DFT results

PBE0@PBE gives zinc zirconate (R3c, no. 161) a calculated maximum gap around the Fermi energy of 6.356 eV and a calculated energy gap between occupied and unoccupied states of 6.356 eV.